Computed values

DFT-r2SCAN gives amorphous B50Si50 oxide (remark: a learned potential made the glass) a static dielectric constant of 3.69.

DFT-r2SCAN predicts that 50ZnO–29GeO2–16WO3–5HfO2 glass (mol%) (remark: a learned potential made the glass) has a static dielectric constant of 12.2.

DFT-r2SCAN predicts that Si0.62Ta0.38O1.095N0.73 glass (remark: a learned potential made the glass) has a formation energy of -2.065 eV/atom.

DFT-HSE06 gives Ge29S71 glass (remark: a learned potential made the glass) a computed gap without tail states of 3.09 eV.

r²SCAN+rVV10 predicts that C35B30N27Si8 glass (density 2.803 g/cm³) (remark: a learned potential made the glass) has a Young's modulus of 354 GPa, a mean coordination of 3.43, a mean bond length of 1.564 Å, a formation energy of -0.237 eV/atom and a pressure of 5.0 GPa.

r²SCAN with HSE06's shift predicts that 41.7Ta2O5–25Bi2O3–33.3PbO glass (mol%) (remark: a learned potential made the glass) has a computed Tauc gap of 3.71 eV and a refractive index at 633 nm of 2.198.

DFT-r2SCAN gives Si0.5Al0.33Ca0.17O1.013N0.434 glass (remark: a learned potential made the glass) a static dielectric constant of 8.29.

DFT-r2SCAN predicts that glassy Fe64Mo15B14Ge7 (remark: a learned potential made the glass) has a density of 7.964 g/cm³, a mean coordination of 12.1, a mean bond length of 2.558 Å and a formation energy of 0.100 eV/atom.